DFT results

Si(100)-(2×1), with one H on each dimer atom, etch step H2O2(g) → H2O (near the surface, with no covalent bond to it) + O (on the site's own Si and its neighbour Si), with the surface's Si-Si parted (the first reaction of H2O2 near the Si-O back bond of (*O)(*Si)(*SiH)SiH; O inserted in one of its back bonds), 1.18 nm² cell / RPBE//r2SCAN+rVV10 (remark: not checked against measurements) / adsorption energy before reaction (negative if bound): 0.08 eV / reaction energy (from the separated reactants to the product): -4.90 eV
F-terminated α-cristobalite SiO2(101) (4.9 F nm⁻²), etch step (*O)3SiF + H2O(g) → (*O)2SiF(OH) + *OH (H2O breaking the Si-O back bond), 1.63 nm² cell / HSE06-D3(BJ)//r2SCAN+rVV10 with a CCSD(T) cluster correction (remark: not checked against measurements) / adsorption energy before reaction (negative if bound): -0.26 eV / reaction energy (from the separated reactants to the product): 0.47 eV